{"compound": "CeHg3", "space_group": "P63/mmc", "method": "r²SCAN", "Ce 5d projected DOS at the Fermi level (states/eV per Ce atom)": 1.34, "Ce 4f projected DOS at the Fermi level (states/eV per Ce atom)": 0.41, "Hg 5d projected DOS at the Fermi level (states/eV per Hg atom)": 0.021}
{"compound": "Sr2CrOsO6", "space_group": "R-3", "method": "r2SCAN+SOC", "orbital moment μ_L of Os for spins parallel to the c axis [μB]": -0.090, "μ_orb of Os (spins ∥ a) [μB]": -0.084}
{"compound": "film of Mo2C(010) [Pbcn] on Li3Sb(111) [Fm-3m]", "method": "r2SCAN+rVV10", "shortest interatomic distance across the interface [Å]": 1.93, "dipole-induced potential shift at the interface [eV]": 1.42}
{"compound": "TaNi2Se6", "space_group": "C2/m", "method": "r2SCAN+SOC", "MAE/V [MJ/m³]": 0.23, "E_MCA [meV per magnetic atom]": 0.13}
{"compound": "La2CrRh3As4", "space_group": "P-4m2", "method": "r2SCAN+SOC", "MAE/V [MJ/m³]": 0.75, "E_MCA [meV per magnetic atom]": 0.89}
{"compound": "Rb4NpO6", "space_group": "R-3c", "method": "r²SCAN", "m*_DOS (electrons) [m_e]": 21, "effective conduction band density of states (300 K) [cm⁻³]": 2.5e+21, "gap to the next-higher conduction band in the same spin channel [eV]": 0.98, "hole effective mass [m_e]": 33, "density of states effective mass of holes [m_e]": 20, "300 K effective density of valence-band states N_V [cm⁻³]": 2.3e+21}
{"compound": "ordered BeTe0.5Se0.5", "space_group": "I-42d", "method": "r²SCAN", "polaron-renormalised hole mass [m_e]": 0.63}
{"compound": "Ba4SrSn5O15", "space_group": "P4/mmm", "system": "electrons", "method": "HSE06+SOC", "maximum S²σ/τ at room temperature [×10¹⁰ W/(m K² s)]": 1.9, "maximum S²σ/τ at 600 K [×10¹⁰ W/(m K² s)]": 5.0, "maximum S²σ/τ at 900 K [×10¹⁰ W/(m K² s)]": 8.2}